Computed values

According to ωB97X-D3(BJ), an intermediate of the gas-phase ligand exchange Rh(Me-amd)(CO)2 + AlCl3 → RhCl(CO)2 + Al(Me-amd)Cl2 (singlet, with both the old and the new bonds; Me-amd: N,N'-dimethylacetamidinate) has an aluminum–nitrogen distance for the bond that the reaction forms of 1.87 Å and a MBO of the Al–N bond that forms in the reaction of 0.81.